formula & symmetry & system & theory & remark & result & measured \\
\hline
LiTi₆N₇ & R3̄ & - & r²SCAN & - & mass per unit volume 4.99 g/cm^3; decomposition energy (negative if stable) -7 meV per atom; cohesive energy of the solid 6.37 eV per atom; density of states at the Fermi energy 0.29 per eV per atom & - \\
Ca2Zn3Al5 & Ibam & - & r²SCAN & - & average volume per atom 19.4 Å3/atom & - \\
LiMgSn & F-43m & - & r²SCAN+rVV10 & - & mass per unit volume 3.39 g/cm^3; decomposition energy (negative if stable) 263 meV per atom; cohesive energy of the solid 2.37 eV per atom; density of states at the Fermi energy 0.46 per eV per atom & - \\
Zn₂Pt₃O₈ & P4₃32 & - & r²SCAN & - & mass per unit volume 9.19 g/cm^3; decomposition energy (negative if stable) 80 meV per atom; cohesive energy of the solid 4.16 eV per atom & - \\
(112̄1) strontium orthostannate surface & P6̄2m & - & r²SCAN & may be polar & specific surface energy 1.07 J m⁻² & - \\
(211) chalcopyrite BeSnAs₂ surface & I4̄2d & - & r²SCAN & - & specific surface energy 0.88 J m⁻² & - \\
(112̄6) TbBiO₃ surface & R3c & - & r²SCAN & - & specific surface energy 0.98 J m⁻² & - \\
Sc₃Zr₃CoIn₂ & P6̄2m & - & GGA-PBEsol & - & total magnetic moment per atom 0.00 Bohr magnetons per atom & - \\
NaCuInAlTe₄ & I4̄ & - & r²SCAN+rVV10 & - & total magnetic moment per atom 0.00 Bohr magnetons per atom & - \\
GeSe & Pmc21 & - & optB86b-vdW & - & formation enthalpy -0.24 eV per atom & GeSe (Pnma): formation enthalpy -50.3 kJ/mol (298.15 K, fluorine combustion calorimetry) \\
calcite-type AlBO3 & R-3c & - & DD-r²SCANH & - & calculated band gap 10.12 eV & - \\
CoRu3Sb9Te3 & R3 & - & r²SCAN & - & average volume per atom 24.9 Å3/atom & - \\
RhIrSe₃ & R32 & - & r²SCAN+rVV10 & - & formation enthalpy -0.41 eV per atom & - \\
ordered GeSb₀.₅As₁.₅ & Pbam & - & r²SCAN+rVV10 & - & mass per unit volume 5.41 g/cm^3; decomposition energy (negative if stable) -1 meV per atom; cohesive energy of the solid 3.40 eV per atom & - \\
LuScAl₆ & Fm3̄m & - & r²SCAN & - & average volume per atom 17.5 Å3/atom & - \\
BC₂P & I4̄2d & - & r²SCAN & - & average volume per atom 8.1 Å3/atom & - \\
Li₄Cu₂Te₃ & P3̄m1 & - & r²SCAN+D4 with the gap of HSE06, with independent particles & - & extinction coefficient κ of the film at a wavelength of 248 nm 1.02; 248 nm refractive index (RI) of the film 2.86 & - \\
RuRh₃ & R3̄m & spin-orbit: if heavy & r²SCAN & - & ω_log (r2SCAN, with any SOC correction) 21.3 meV; r2SCAN London penetration depth λL in the clean limit, including any SOC correction 27 nm; r2SCAN superconducting coherence length in the clean limit, including any spin-orbit correction 440 nm; relative spread of the superconducting gap over the Fermi surface (r2SCAN, with any SOC correction) 53 %; product λ⟨ω²⟩ of EPC constant and mean square phonon frequency in r2SCAN, with any SOC correction 231 meV² & - \\
BiGaO₃ & R3c & - & r²SCAN & - & formation enthalpy -1.65 eV per atom & - \\
CaSb₂Te₄ & R3̄m & - & r²SCAN+rVV10 & - & formation enthalpy -0.60 eV per atom & - \\
zircon-type scandium arsenate & - & temperature: 300 & Boltzmann equation in r²SCAN & - & average lattice thermal conductivity at 300 K from the Boltzmann transport equation with r2SCAN 10.19 W/(m K); lattice thermal conductivity along the least conductive direction at 300 K (BTE, r2SCAN) 9.41 W/(m K); r2SCAN Boltzmann-transport lattice thermal conductivity anisotropy (highest/lowest direction) at 300 K 1.25; mean relative phonon linewidth at 300 K (BTE, r2SCAN) 1.60 %; relative coherence contribution to the lattice thermal conductivity at 300 K (BTE, r2SCAN) 5.00 % & - \\
GaAlO3 & R-3 & temperature: 300 & r²SCAN & - & lattice thermal conductivity along the most conductive direction at 300 K (BTE, r2SCAN) 17.59 W/(m K); isotopically pure average lattice thermal conductivity at 300 K (r2SCAN, BTE) 16.23 W/(m K); four-phonon scattering rate of heat-carrying phonons normalized to their total rate at 300 K (Boltzmann equation, r2SCAN functional) 3.6 %; phonon mean free path at which the normalized cumulative κL reaches 0.5 (BTE with r2SCAN, T = 300 K) 66.7 nm; κL along a at 300 K (BTE, r2SCAN) 15.37 W/(m K); b-axis lattice thermal conductivity at 300 K from the Boltzmann transport equation with r2SCAN 15.37 W/(m K) & - \\
(112) alpha-cristobalite silica surface & - & - & r²SCAN & - & specific surface energy 1.71 J m⁻² & SiO2 (phase not stated): mean surface energy 0.287 J/m² (surface free energy in vacuo) \\
(001) Rb₂HgZn₂GeTe₆ surface & C2/c & - & r²SCAN & - & specific surface energy 0.16 J m⁻² & - \\
ZnGa₂ZrN₄ & P3m1 & - & r²SCAN & - & average volume per atom 11.8 Å3/atom & - \\
Zr3B2C2 & R-3m & - & GGA-PBEsol & - & formation enthalpy -0.96 eV per atom & - \\
cuprite (copper(I) oxide) & - & temperature: 300, grain: 50 & r²SCAN+U & - & maximum directional κL at 300 K from the r2SCAN+U phonon Boltzmann transport equation 2.96 W/(m K); orientation-averaged κph at 300 K with all elements monoisotopic (Boltzmann transport, r2SCAN with a Hubbard U correction) 2.99 W/(m K); four-phonon contribution to the total scattering rate of heat-carrying phonons at 300 K (BTE, r2SCAN+U) 28.5 %; phonon mean free path at 50% cumulative lattice thermal conductivity at 300 K (BTE, r2SCAN+U) 5.2 nm; BTE-calculated LTC along the a axis at 300 K using r2SCAN+U 2.96 W/(m K); lattice thermal conductivity along the b axis at 300 K (BTE, r2SCAN+U) 2.96 W/(m K) & thermal conductivity 5.6 W/(m K) (single crystal, 300 K) \\
Ir2Si3S & P21 & - & HSEsol & - & calculated Eg (direct) 0.72 eV; mass per unit volume 9.22 g/cm^3 & - \\
MgCuSn & P6̄m2 & - & r²SCAN, from the optical spectrum & - & Drude plasma frequency 4.51 eV & - \\
LaInBiSb & C2/m & spin-orbit: if heavy & the Boltzmann equation for a metal (on r²SCAN's electron-phonon coupling, with PBEsol's spin-orbit correction) & - & intrinsic (phonon-limited) resistivity ρe-ph at T = 300 K (r²SCAN plus SOC correction, if any) 55.01 uOhm cm; e-ph-limited resistivity at 300 K, minimised over current direction 35.73 uOhm cm; ratio of the largest to the smallest principal resistivity 21.38; electronic mean free path ℓ at T = 300 K from r²SCAN, with any spin–orbit coupling correction included 7.0 nm; r2SCAN Drude scattering time τ of electrons at 300 K, including any SOC correction 9.2 fs; 300 K resistivity of 8-nm-wide square nanowires from r2SCAN, corrected for spin-orbit interaction where applicable 71.5 uOhm cm & - \\
(001) RuAsSe surface & P2₁ & - & r²SCAN+rVV10 & may be polar & specific surface energy 1.40 J m⁻² & - \\
CsAlO2 & Fd-3m & temperature: 300 & Boltzmann equation in r²SCAN & - & avg. lattice thermal conductivity (LTC) at 300 K with the r2SCAN meta-GGA 4.94 W/(m K); lattice thermal conductivity along the least conductive direction at 300 K (BTE, r2SCAN) 4.94 W/(m K); r2SCAN Boltzmann-transport lattice thermal conductivity anisotropy (highest/lowest direction) at 300 K 1.00; mean relative phonon linewidth at 300 K (BTE, r2SCAN) 5.10 %; relative coherence contribution to the lattice thermal conductivity at 300 K (BTE, r2SCAN) 18.46 % & - \\